Task: estimate the r2SCAN+rVV10 result for ordered SnSe₀.₂₅S₀.₇₅ [#6] (T = 300 K).
Answer: κL along a 1.5 W/(m·K), phonon thermal conductivity along b 3.4 W/(m·K) and lattice thermal conductivity along [001] 0.98 W/(m·K)

Task: estimate the r2SCAN result for AgMgP₂O₇ [#5] (T = 300 K).
Answer: κL along a 2.6 W/(m·K), phonon thermal conductivity along b 2.9 W/(m·K) and lattice thermal conductivity along [001] 3.5 W/(m·K)

Task: estimate the r2SCAN+U result for CuCoFeF6 [P42nm] (at 300 K).
Answer: κL along a 3.0 W/(m·K), phonon thermal conductivity along b 3.0 W/(m·K) and lattice thermal conductivity along [001] 2.8 W/(m·K)

Task: estimate the r2SCAN+U result for ZnMnGeO₄ [#62] (T = 300 K).
Answer: κL along a 1.8 W/(m·K), phonon thermal conductivity along b 3.7 W/(m·K) and lattice thermal conductivity along [001] 4.3 W/(m·K)

Q: What does r2SCAN give for Ag2SiO3 [P212121] (at 300 K)?
A: The lattice contribution to the thermal conductivity is 1.5 W/(m·K), the phonon thermal conductivity of the isotopically pure crystal is 1.5 W/(m·K), the lattice thermal conductivity at a grain size of 100 nm is 1.3 W/(m·K), the thermal diffusivity of the lattice is 0.64 mm²/s, the isochoric volumetric heat capacity is 2.32 MJ/(m³ K) and the specific-heat-weighted anharmonic phonon linewidth in percent of frequency is 4.4.

Q: What does r2SCAN give for CdGeAsP [Cc] (at 300 K)?
A: The lattice contribution to the thermal conductivity is 8.5 W/(m·K), the phonon thermal conductivity of the isotopically pure crystal is 8.6 W/(m·K), the lattice thermal conductivity at a grain size of 100 nm is 3.2 W/(m·K), the thermal diffusivity of the lattice is 5.3 mm²/s, the isochoric volumetric heat capacity is 1.60 MJ/(m³ K) and the specific-heat-weighted anharmonic phonon linewidth in percent of frequency is 0.99.

Q: What does r2SCAN give for PdP₂O₆ [#53] (T = 300 K)?
A: The κL along a is 11 W/(m·K), the phonon thermal conductivity along b is 22 W/(m·K) and the lattice thermal conductivity along [001] is 13 W/(m·K).

Task: estimate the r2SCAN result for ordered TiGe₀.₁₂₅Si₀.₈₇₅ [#2] (T = 300 K) (remark: metallic, and in good metals electrons carry most of the heat; the lattice part leaves out scattering by electrons, so may be too high).
Answer: lattice contribution to the thermal conductivity 16 W/(m·K), phonon thermal conductivity of the isotopically pure crystal 17 W/(m·K), lattice thermal conductivity at a grain size of 100 nm 8.7 W/(m·K), thermal diffusivity of the lattice 6.8 mm²/s, isochoric volumetric heat capacity 2.36 MJ/(m³ K) and specific-heat-weighted anharmonic phonon linewidth in percent of frequency 0.40

Task: estimate the r2SCAN+rVV10 result for Mg₃In₂Se₆ [#146] (T = 600 K).
Answer: κL along a 1.5 W/(m·K), phonon thermal conductivity along b 1.5 W/(m·K) and lattice thermal conductivity along [001] 1.8 W/(m·K)

Q: What does r2SCAN give for La2SiO4(CN2) [P21/c] (at 300 K)?
A: The lattice contribution to the thermal conductivity is 1.4 W/(m·K), the phonon thermal conductivity of the isotopically pure crystal is 1.4 W/(m·K), the lattice thermal conductivity at a grain size of 100 nm is 1.3 W/(m·K), the thermal diffusivity of the lattice is 0.63 mm²/s, the isochoric volumetric heat capacity is 2.16 MJ/(m³ K) and the specific-heat-weighted anharmonic phonon linewidth in percent of frequency is 3.9.

Task: estimate the r2SCAN result for Ca2PN3 [Cmce] (at 600 K).
Answer: lattice contribution to the thermal conductivity 3.9 W/(m·K), phonon thermal conductivity of the isotopically pure crystal 3.9 W/(m·K), lattice thermal conductivity at a grain size of 100 nm 3.3 W/(m·K), thermal diffusivity of the lattice 1.3 mm²/s, isochoric volumetric heat capacity 2.95 MJ/(m³ K) and specific-heat-weighted anharmonic phonon linewidth in percent of frequency 3.0

Q: What does r2SCAN give for ZnPtF₆ [#163] (T = 600 K)?
A: The κL along a is 2.3 W/(m·K), the phonon thermal conductivity along b is 2.3 W/(m·K) and the lattice thermal conductivity along [001] is 3.4 W/(m·K).

Q: What does r2SCAN+U give for La₇Mo₇O₃₀ [#148] (T = 300 K)?
A: The lattice contribution to the thermal conductivity is 2.1 W/(m·K), the phonon thermal conductivity of the isotopically pure crystal is 2.1 W/(m·K), the lattice thermal conductivity at a grain size of 100 nm is 1.6 W/(m·K), the thermal diffusivity of the lattice is 0.86 mm²/s, the isochoric volumetric heat capacity is 2.43 MJ/(m³ K) and the specific-heat-weighted anharmonic phonon linewidth in percent of frequency is 2.6.

Task: estimate the r2SCAN+U result for Mn(PO₄)F [#2] (T = 300 K).
Answer: lattice contribution to the thermal conductivity 13 W/(m·K), phonon thermal conductivity of the isotopically pure crystal 13 W/(m·K), lattice thermal conductivity at a grain size of 100 nm 8.4 W/(m·K), thermal diffusivity of the lattice 5.3 mm²/s, isochoric volumetric heat capacity 2.45 MJ/(m³ K) and specific-heat-weighted anharmonic phonon linewidth in percent of frequency 1.1

Task: estimate the r2SCAN+U result for Mn₂VO₃(PO₄) [#8] (T = 300 K).
Answer: lattice contribution to the thermal conductivity 2.7 W/(m·K), phonon thermal conductivity of the isotopically pure crystal 2.7 W/(m·K), lattice thermal conductivity at a grain size of 100 nm 2.2 W/(m·K), thermal diffusivity of the lattice 1.1 mm²/s, isochoric volumetric heat capacity 2.45 MJ/(m³ K) and specific-heat-weighted anharmonic phonon linewidth in percent of frequency 3.9

Task: estimate the r2SCAN result for ordered Ga₀.₂₅Al₁.₇₅O₃ [#148] (T = 300 K).
Answer: κL along a 19 W/(m·K), phonon thermal conductivity along b 19 W/(m·K) and lattice thermal conductivity along [001] 21 W/(m·K)